{"compound": "the transition state of the gas-phase reaction MoH2Cp2 + SiH(NH2)3 → MoH3Cp + Si(NH2)3(cyclo[CHCHCHCHCH])", "system": "singlet path; second reactant: a molecular model of a hydride on nitride; surface modeled: silicon nitride", "method": "ωB97X-D3(BJ)", "remark": "another of the model's groups binds in the highest saddle, which may lie too low", "bond-breaking Mo···C distance [Å]": 2.39, "Mayer bond order of the scissile molybdenum–carbon bond": 0.42, "bond-breaking Si···H distance [Å]": 1.63, "Mayer bond order of the scissile silicon–hydrogen bond": 0.49, "Mo···H separation in the nascent bond [Å]": 1.79, "Mayer bond order of the forming Mo-H bond": 0.43}